Calculated properties

ordered BaZn2Al0.5Ga0.5Sn (space group Amm2, #38) by HSE06 -> volume per atom 24.3 A^3/atom
LiNbO3-type MgTiO3 (space group R3c), +2% uniaxial strain along [11-20], other dimensions held by DD-r2SCANH -> computed bandgap 5.80 eV; vs expt.: unstrained MgTiO3 (geikielite, R-3): band gap 3.7 eV
ReW2Ta2 (space group I4mm, #107) by r2SCAN+SOC -> computed bandgap 0.00 eV
CoPt2Ni (space group P2/m) by SevenNet-l3i5 (machine-learned potential) -> Hill shear modulus 74.81 GPa, aggregate Young's modulus Y (VRH) 203.8 GPa, Poisson's ratio νH in the Hill approximation 0.362, polycrystalline longitudinal sound velocity 4.719 km/s, transverse wave speed cT in a polycrystalline solid 2.194 km/s, θD^el 308.5 K
PtSe (space group R3m, #160) by PET-OMAD-S (machine-learned potential) -> softest optical mode frequency at q = 0 (negative if unstable) 76.70 cm⁻¹
CsHS (space group P21/m) by HSE06 -> computed bandgap 4.24 eV
MgCu (space group Cmcm) by r2SCAN -> mean density of states in a window of roughly ±0.2 eV centred on EF 0.320 states/eV per atom, average Fermi velocity 9.792 10⁵ m/s, intraband plasma frequency ωp (isotropic average) 7.734 eV, (ρλ)_avg over directions 9.036 10⁻¹⁶ Ω m²
CaCuC2 (space group Amm2) by r2SCAN -> volume per atom 13.1 A^3/atom